Computed values

Br₂Cl₃Re₃S₂ [C2/m]
functional: DFT-PBE
energy of formation: -0.66 eV per atom

lithium perrhenate (LiReO₄) [R-3m]
functional: DFT-PBE
density: 3.15 g/cm³
energy above competing phases: 13 meV/atom
cohesive energy: 5.58 eV/atom
expt.: LiReO4 (phase not stated): density = 4.61 g/cm³